Simulation summary

[harmonic transition-state theory on RPBE//rev-vdW-DF2] reaction Mo(CH3)Cl4* + H* → MoCl4* + CH4* on the Mo(111) surface (remark: the path may rise further; a lower minimum lies just before the saddle; only an estimate, as no saddle converged; further bonds break past the saddle): common logarithm of the rate constant of the forward reaction in s⁻¹ per site, at 200 °C and unit coverages = 10.2, common logarithm of the rate constant of the forward reaction in s⁻¹ per site, at 300 °C and unit coverages = 10.7, common logarithm of the rate constant of the forward reaction in s⁻¹ per site, at 400 °C and unit coverages = 11.1
[harmonic transition-state theory on optB88-vdW//rev-vdW-DF2] the reaction Rh(acac)(cod)* → Rh(cod)* + acac* on Rh(111) precovered with 5.7 CO per nm², 1.57 nm² cell, acac: acetylacetonate, cod: 1,5-cyclooctadiene (remark: the same calculation in rev-vdW-DF2 missed its lab check on clean surfaces' barriers; DFT didn't follow the whole path; may be too fast, as any rise to the separated fragments isn't counted): log10 of the forward rate constant in s⁻¹ at 200 °C = 10.5, log10 of the forward rate constant in s⁻¹ at 300 °C = 11.3, log10 of the forward rate constant in s⁻¹ at 400 °C = 11.8, base-10 logarithm of the reaction probability per incident gas molecule at 300 °C, if not blocked by the layer = 0.0